First-principles data

compound  space group  system  method  work function [eV]
Zr3P  P42/n  (211) surface  r2SCAN meta-GGA  3.79